Computed values

formula & space group & case & method & remark & result \\
\hline
monoclinic HfO$_2$ & P2$_1$/c & Sr$_{Hf}$-Si$_{Hf}$ associate & DFT (r2SCAN) & - & metastable E(−1/−2) - E$_{VBM}$ 0.90 eV; metastable E(−2/−3) - E$_{VBM}$ 4.69 eV \\
Mo0.65Hf0.35Se2 & R3m & random alloy & r2SCAN+rVV10 & - & average sphere-integrated spin moment magnitude per Mo atom 0.19 μ_B \\
WS$_{0.222}$Se$_{1.778}$ & P6$_3$/mmc & random solid solution & hybrid DFT (HSE06) & - & computed fundamental gap including spin–orbit effects 1.44 eV; computed minimum direct energy gap 1.96 eV; computed band gap bowing parameter 0.04 eV \\
T′-La2CuO4 & I4/mmm & (001) surface, ending in half a plane of CuO2 over La, from the bulk band edges & hybrid DFT (HSE06) & - & E$_{vac}$ − E$_{VBM}$ 6.92 eV \\
half-Heusler NbRuSb & - & Ge$_{Sb}$, defect formation energy minimized over growth conditions & r2SCAN with HSE06 band edges & - & formation energy with the Fermi level at midgap 0.46 eV \\
Co1 O4 Sb2 (210) surface & P4$_2$/m & top layer a half layer of Co, then SbO$_2$ & r2SCAN+U & - & computed surface gap 2.19 eV \\
Cr1 La1 O6 Te1 (10$\bar{1}$2) surface & P$\bar{3}$1c & top layer 2 O, then 2 O and CrTe & r2SCAN+U & - & position of filled surface states above the valence band edge 1.14 eV; empty surface state depth below E$_C$ 1.05 eV; average surface stress (f$_{xx}$ + f$_{yy}$)/2 (positive in tension) 1.0 N/m \\
Sr4IrO6 & R-3c & neutral Sr vacancy, site 6a at 0 0 0.25, Sr-rich & DFT (r2SCAN) & - & E$_{form}$ 4.75 eV \\
C$_4$H$_2$Cl$_2$N$_4$O$_2$ & C2/c & S$_{O}$, Wyckoff position 8f (0.02, 0.16, 0.08) & r2SCAN+rVV10 with HSE06 band edges & further charges may be stable & unpaired-electron count n$_{unp}$ at a net charge of +1 1; unpaired-electron count n$_{unp}$ at a net charge of 0 0.00 \\
In2AlAs3 & I-4m2 & As vacancy, site 2c at 0 0.5 0.25, in the growth that favours it most & r2SCAN+rVV10 with HSE06 band edges & further charges may be stable & E$_{form}$ at the VBM (q = +1) 1.37 eV; E$_{form}$ at the VBM (q = -1) 2.51 eV; E$_{form}$ at the VBM (q = -2) 4.03 eV; E$_{form}$ at the VBM (q = -3) 5.57 eV \\
Lu2Ti0.7Sn1.3O7 & Fd-3m & random alloy & DFT (r2SCAN) & - & average nearest-neighbor distance d(Ti–O) 1.96 angstrom; average nearest-neighbor distance d(Sn–O) 2.04 angstrom \\
monoclinic GaAlO$_3$ & - & paired Al-on-Ga and Ga-on-Al antisites, charge: 0 & DFT (r2SCAN) & - & antisite pair formation energy (nearby sites) 0.15 eV \\